Crystal & Symmetry & Theory & Result \\
\hline
CoNi$_3$Te$_8$ & C2/m & r2SCAN+rVV10 & number of 5p electrons per tellurium atom in filled states 4.2; barycentre of the filled part of the Te 5p band referenced to the Fermi energy -3.60 eV \\
RhRuSbTi & I-4m2 & r2SCAN & density of states at the Fermi level with spin-orbit coupling 0.19 per eV per atom \\
InMg$_2$O$_6$V & R3 & r2SCAN & E$_f$ -2.5 eV/atom \\
ordered Ba$_{1.5}$Ca$_{0.5}$TiO$_4$ & P-3m1 & r2SCAN & V$_{zz}$ at the Ca nucleus -2.98 ×10²¹ V/m²; η$_Q$(Ca) 0.00; unsigned quadrupole coupling constant (QCC) of Ca 2.94 MHz; highest zero-field quadrupole resonance frequency of the Ca nuclei 0.631 MHz; V$_{zz}$ at the Ti nucleus -3.93 ×10²¹ V/m²; η$_Q$(Ti) 0.00 \\
AtHNa$_2$ & P4/nmm & r2SCAN shifted to the HSE06 gap & refractive index for 589 nm light polarised normal to the c axis 1.97; refractive index n$_c$ at 589 nm 1.98 \\
elemental nitrogen & R-3c & r2SCAN+rVV10 & hole effective mass in the ab plane 14 m_0; hole effective mass along [001] 4.4 m_0 \\
As$_2$CaMg$_2$Pd$_2$ & R-3m & r2SCAN & atomic volume 19 Å3/atom \\
AgF$_5$Se & Pnma & r2SCAN+rVV10 & electron effective mass along [100] 1.2 m_0; effective mass of electrons along the crystallographic b axis 1.5 m_0; electron effective mass along [001] 1.6 m_0 \\
barium nickel vanadate & R-3 & r2SCAN+U & band gap pressure coefficient -2.7 meV/GPa; calculated band-gap deformation potential dE_g/d ln V 0.18 eV; calculated derivative of the smallest direct gap with respect to ln V 0.17 eV; logarithmic volume derivative of the magnetic moment 0.04; bulk modulus of elasticity 64.8 GPa \\
C$_3$F$_2$La$_6$ & C2/m & r2SCAN & elastic constant C$_{11}$ 129 GPa; elastic constant C$_{12}$ 42.8 GPa; elastic constant C$_{13}$ 42.2 GPa; elastic constant C$_{22}$ 128 GPa; elastic constant C$_{23}$ 42.1 GPa; elastic constant C$_{33}$ 85.2 GPa \\
IMnO$_6$Tl & P312 & r2SCAN & magnitude of the spin contribution to the manganese magnetic moment in the presence of SOC 2.48 Bohr magnetons \\
Cl$_6$CrNp & C2/m & r2SCAN+U+rVV10 & atomic volume 26 Å3/atom \\
Pt$_2$Sc$_5$ & Ibam & r2SCAN & density of electronic states at ε$_F$ 0.93 per eV per atom \\
CsRb2InBi2 & Ibam & r2SCAN+rVV10 & number of 5p electrons per indium atom in filled states 1.9; number of 6s electrons per bismuth atom in filled states 1.7; DOS-weighted average of E − E$_{VBM}$ over occupied Bi 6s states -9.85 eV; number of 6p electrons per bismuth atom in filled states 4.1; DOS-weighted average of E − E$_{VBM}$ over occupied Bi 6p states -1.00 eV \\
Mn$_2$NbRh$_3$ & Cmmm & r2SCAN & E$_f$ -0.5 eV/atom \\
Br$_5$CaCsMn & C2/c & r2SCAN+U+rVV10 & electron m* at 3° relative to the a–b plane normal 1.9 m_0; effective mass of electrons along the crystallographic b axis 2.2 m_0; electron effective mass at 3° from the a axis 2.2 m_0 \\